zinc-blende CdTe (F-43m), interstitial H, net spin 1 μB at charge 0 and 0 μB at charge -1 by r2SCAN meta-GGA (remark: one charge is never the lowest (negative U); this method missed its lab check) → (0/-) charge transition level above the VBM 0.55 eV, (0/-) charge transition level below the CBM 0.62 eV
4H-silicon carbide (P63mc, No. 186), substitutional boron on the silicon site neighboring substitutional chlorine on the carbon site, ground-state configuration in each charge state by HSE06 hybrid DFT (remark: not checked against measurements) → (2+/+) charge transition level above the VBM 2.18 eV, pressure coefficient of the (+2/+1) transition level relative to the valence band maximum 5 meV/GPa, pressure coefficient of EC − ε(+2/+1) -3 meV/GPa
A-lanthanum oxide, substitutional calcium on the lanthanum site by DD-RSH-CAM (remark: r2SCAN misplaces the host's 4f levels; the host's gap may be too wide; this method missed its lab check) → (+/-) charge transition level above the VBM 1.94 eV, (+/-) charge transition level below the CBM 4.29 eV
diamond-cubic germanium (Fd-3m, No. 227), arsenic–vacancy pair, total magnetic moment 0 μB for q = -1 and 1 μB for q = -2 by HISS (remark: the spin is unsure; this method missed its lab check) → (-/2-) charge transition level above the VBM 0.55 eV, (-/2-) charge transition level below the CBM 0.52 eV
GaAl3P4 (P-43m), Cr on Al's site, an ordered alloy by HSE06 hybrid DFT (remark: less sure for a partly filled d or f shell; this method missed its lab check) → (+/0) charge transition level above the VBM 0.45 eV, (+/0) charge transition level below the CBM 1.86 eV, (0/-) charge transition level above the VBM 1.29 eV, (0/-) charge transition level below the CBM 1.02 eV
monoclinic zirconia (P21/c, No. 14), substitutional germanium on the zirconium site neighboring substitutional germanium on the zirconium site, ground-state configuration in each charge state by HSE06 hybrid DFT (remark: not checked against measurements) → (0/2-) charge transition level above the VBM 3.79 eV, pressure coefficient of the (0/-2) transition level relative to the valence band maximum 27 meV/GPa, pressure coefficient of EC − ε(0/-2) -31 meV/GPa
Ge4Se3S (P-1), interstitial Si, an ordered alloy by r2SCAN+rVV10 with HSE06 band edges (remark: a lower state may be missing) → (2+/0) charge transition level above the VBM 0.62 eV, (2+/0) charge transition level below the CBM 0.84 eV, (0/2-) charge transition level above the VBM 0.68 eV, (0/2-) charge transition level below the CBM 0.78 eV
an extra Sn atom in amorphous SiOCN with 11% H, mean over cells' lowest sites by DD-PBE0 on r2SCAN geometries (remark: not checked against measurements; the glass is a bond-switching model) → (2+/+) charge transition level above the VBM 2.85 eV, (+/0) charge transition level above the VBM 2.96 eV
alpha-gallium nitride, substitutional iron on the gallium site neighboring a gallium vacancy, total magnetic moment 6 μB for q = -2 and 5 μB for q = -3, metastable configuration at q = -3 by r2SCAN meta-GGA (remark: the spin is unsure; this method missed its lab check) → (2-/3-) charge transition level above the VBM 1.73 eV, (2-/3-) charge transition level below the CBM 0.64 eV
ceria (CeO2) (Fm-3m, No. 225), substitutional manganese on the cerium site by DD-RSH-CAM (remark: less sure for a partly filled d or f shell; r2SCAN misplaces the host's 4f levels; this method missed its lab check) → (2+/0) charge transition level above the VBM 1.19 eV, (2+/0) charge transition level below the CBM 3.95 eV, (0/-) charge transition level above the VBM 1.21 eV, (0/-) charge transition level below the CBM 3.92 eV
zinc-blende indium phosphide, substitutional bismuth on the indium site, total magnetic moment 0 μB for q = +2 and 1 μB for q = +1 by DD-r2SCAN → (2+/+) charge transition level above the VBM 0.25 eV, (2+/+) charge transition level below the CBM 1.23 eV
amorphous Si4O5N2 with one added Ti atom, mean over the most stable site of each cell by HSE06 on r2SCAN geometries (remark: not checked against measurements; a learned potential made the glass) → (+/0) charge transition level above the VBM 2.76 eV
wurtzite zinc oxide, substitutional silver on the zinc site neighboring a zinc vacancy, ground-state configuration in each charge state by HSEsol (remark: not checked against measurements) → (0/-) charge transition level above the VBM 0.60 eV, pressure coefficient of the (0/-1) transition level relative to the valence band maximum -9 meV/GPa, pressure coefficient of EC − ε(0/-1) 23 meV/GPa
monoclinic IGZO (P2/m, No. 10), substitutional nitrogen on the oxygen site neighboring a zinc vacancy, no cation disorder, O site with first shell of 2 Ga + 2 Zn at mean distance 1.99 Å, net spin moment 2 μB in charge state +1 and 1 μB in charge state 0 by HISS (remark: one charge is never the lowest (negative U); this method missed its lab check) → (+/0) charge transition level above the VBM 2.88 eV, (+/0) charge transition level below the CBM 1.16 eV
amorphous Si3N4 with one added Cr atom, mean over the most stable site of each cell by r2SCAN meta-GGA (remark: not checked against measurements; a learned potential made the glass; the guest binds to a flaw of the glass in some cells) → (3+/2+) charge transition level above the VBM 0.38 eV, (2+/0) charge transition level above the VBM 1.40 eV
single-atom K adsorbate on free-standing penta-PdSe2 monolayer by r2SCAN+rVV10+SOC (remark: such values missed their lab check) → (+/0) charge transition level above the VBM 0.97 eV, (+/0) charge transition level below the CBM 0.63 eV, (+1/0) charge transition level relative to the vacuum level -4.64 eV, (0/-) charge transition level above the VBM 1.76 eV, (0/-) charge transition level below the CBM -0.15 eV, (0/-1) charge transition level relative to the vacuum level -3.85 eV